Simulation summary

| crystal | symmetry | system | theory | result |
|---|---|---|---|---|
| 3R-molybdenum(IV) sulfide | - | Rh_Mo center | DD-RSH-CAM | shortest Rh–S bond length, q = -2 2.28 Å; Rh dopant offset from the lattice site at q = -2 0.65 Å |
| wurtzite cadmium(II) sulfide | P6_3mc | Rh_Cd center | r2SCAN+rVV10 | shortest Rh–S bond length, q = +1 2.31 Å; Rh dopant offset from the lattice site at q = +1 0.03 Å; shortest Rh–S bond length, q = 0 2.39 Å; Rh dopant offset from the lattice site at q = 0 0.02 Å |